formula & space group & theory & mean Al-site bond distance (CN = 4) [Å] \\
\hline
monoclinic Al$_2$Te$_3$ & #9 & DFT-LDA & 2.622 \\
monoclinic Al$_4$Sb$_3$Bi & #8 & GGA-PBEsol & 2.689 \\